{"compound": "InPd4Y5", "space_group": "P4/mmm, tetragonal", "system": "(110) facet, 9.9 Å slab", "method": "GGA-PBEsol", "work function Φ [eV]": 3.3}
{"compound": "alpha-CuGaO2", "system": "sodium at the gallium position, dopant: Na, 25%", "method": "GGA-PBEsol", "net magnetic moment of the simulation cell (spin only) [Bohr magnetons]": 2, "maximum local spin moment [Bohr magnetons]": 0.295}
{"compound": "Sc5SiTe4", "space_group": "I4/m, tetragonal", "system": "(100) facet, 4.5 Å slab", "method": "HSE12s", "remark": "doubtful: it includes the strain energy of another functional's geometry", "surface energy [J m⁻²]": 0.8}
{"compound": "BrCa4IN2", "space_group": "R-3m, rhombohedral", "system": "tellurium at the bromine position, on 1 of 4 sublattice sites", "method": "HSE", "calculated max. energy gap near E_F [eV]": 3.211, "calculated energy gap between occupied and unoccupied states [eV]": 0.000}